Calculated properties

[PBEsol] Rb₂CaCl₂Br₂ [I4/mmm]: hole mass (harmonic mean over directions) = 2.086 m_e, shear modulus (Hill average) = 8.80 GPa, Young's modulus (Hill average) = 22.84 GPa, elastic constant C11 = 45.55 GPa, elastic constant C12 = 6.81 GPa
[r2SCAN+rVV10] Sn₂GeS₆ [R3̄], at 1 GPa: hole mass (harmonic mean over directions) = 0.920 m_e
[rVV10] thiourea [P2₁/c], at 2 GPa: hole mass (harmonic mean over directions) = 2.500 m_e
[rVV10] C₅H₄N₂O₃S₂ [P1̄], -2.4% biaxial strain in the (001) plane (remark: doubtful): hole mass (harmonic mean over directions) = 1.764 m_e
[PBEsol] lead metastannate [Pm3̄m], on the lattice of PbTiO3: hole mass (harmonic mean over directions) = 0.592 m_e
[PBEsol] LiYRhSb [F4̄3m]: hole mass (harmonic mean over directions) = 0.313 m_e, shear modulus (Hill average) = 56.20 GPa, Young's modulus (Hill average) = 143.5 GPa, elastic constant C11 = 162.2 GPa, elastic constant C12 = 79.32 GPa
[revTPSS] molybdenum diselenide [P6̄m2], at 1.5 GPa: hole mass (harmonic mean over directions) = 1.271 m_e, median energy of the optical transitions = 3.849 eV; vs lab value: MoSe2 (phase not stated): hole mass 0.75 m_e (monolayer, spin-resolved, heavier of two spin-split valence bands)
[GFN1-xTB (tight binding)] Mo₄S₅Se₂Te [P3m1] (remark: doubtful: it relaxed to a cell whose proportions differ from the given one's by over 8%): hole mass (harmonic mean over directions) = 1.017 m_e
[r2SCAN+rVV10] β-silicon nitride [P6₃/m]: hole mass (harmonic mean over directions) = 1.002 m_e
[TPSS] Na₂O₈IBr [I4̄m2]: hole mass (harmonic mean over directions) = 3.180 m_e
[r2SCAN+D3(BJ)] C₇H₁₁NO₅ [P1̄], +2% uniaxial strain along [010] (remark: doubtful): hole mass (harmonic mean over directions) = 7.554 m_e
[PBEsol] Ca₂C₃ [Pnnm]: hole mass (harmonic mean over directions) = 1.381 m_e
[rev-vdW-DF2] rhombohedral Se [R-3], at 3 GPa (remark: doubtful): hole mass (harmonic mean over directions) = 0.217 m_e; vs lab value: Se (trigonal, P3121) at ambient pressure: hole mass 1.4 m_e (density-of-states)
[BLYP] YSO [P1]: hole mass (harmonic mean over directions) = 2.173 m_e, highest zone-centre vibration of the computed cell = 626.2 cm⁻¹, energy relative to the Cm order with 82% unlike pairs = -132.9 meV/atom
[r2SCAN] NaLa2TaO6 [P21/c], +1.6% biaxial strain in the (100) plane (remark: doubtful): hole mass (harmonic mean over directions) = 3.154 m_e
[MS2] MgCuP [P4/nmm]: hole mass (harmonic mean over directions) = 0.191 m_e
[rSCAN] RbHg₂GaTe₄ [I222]: hole mass (harmonic mean over directions) = 1.029 m_e
[PBEsol] magnesium gallate [Pnma]: hole mass (harmonic mean over directions) = 5.149 m_e
[TASK] C₆H₈O₄ [P1], at 3 GPa (remark: doubtful: the cell's symmetry or starting geometry may have kept it from a lower structure): hole mass (harmonic mean over directions) = 4.299 m_e
[r2SCAN] Sr₂YBiO₂Te₃ [Cm]: hole mass (harmonic mean over directions) = 0.575 m_e
[r2SCAN] RbLuTe2 [P63/mmc]: hole mass (harmonic mean over directions) = 0.397 m_e, shear modulus (Hill average) = 19.11 GPa, Young's modulus (Hill average) = 47.53 GPa, elastic constant C11 = 56.88 GPa, elastic constant C12 = 19.31 GPa
[PBEsol] GaAl₄BP₆ [Cm], +3% uniaxial strain along [010]: hole mass (harmonic mean over directions) = 0.398 m_e, energy relative to the unstrained cell = 6.686 meV/atom, uniaxial stress, positive in tension = 3.763 GPa
[rMGGAC] Li₂MgCdSb₂ [P4̄m2], on the lattice of Li2MgCdBi2: hole mass (harmonic mean over directions) = 0.271 m_e
[WC] PbCd₄Se₅ [I4̄] (remark: doubtful): hole mass (harmonic mean over directions) = 0.888 m_e
[PBEsol] KLiZn₃O₄ [Cm], +1.5% biaxial strain in the (001) plane: hole mass (harmonic mean over directions) = 0.937 m_e, energy relative to the unstrained cell = 1.941 meV/atom, mean in-plane stress, positive in tension = 1.779 GPa
[r2SCAN] Sr₄Hf₃O₁₀ [I4/mmm], at 10 GPa: hole mass (harmonic mean over directions) = 1.328 m_e
[TM] Tl₂SeCl₄Br₂ [I4/mmm], -3% biaxial strain in the (001) plane (remark: doubtful): hole mass (harmonic mean over directions) = 1.587 m_e
[TM] Rb₃NbSe₂Te₂ [Fmm2]: hole mass (harmonic mean over directions) = 0.995 m_e
[PBEsol] Mg₂CuAlSe₄ [I4̄], at 6 GPa: hole mass (harmonic mean over directions) = 0.555 m_e
[GLLB-SC] ordered In₀.₂₅Al₀.₇₅P [Amm2], on the lattice of GaAl3P4: hole mass (harmonic mean over directions) = 0.360 m_e
[rSCAN] CsKTeSe [P3m1], on the lattice of CsRbTeSe: hole mass (harmonic mean over directions) = 1.740 m_e
[HSE06] MnPbF₆ [P1̄], on the lattice of MnSnF6: hole mass (harmonic mean over directions) = 1.216 m_e, largest spin moment on one atom = 2.665 μB